DFT results

- PbBeSTe [I4̄m2]: SevenNet-l3i5 (machine-learned potential) lowest zone-center optical phonon frequency (negative if imaginary) -334.0 cm^-1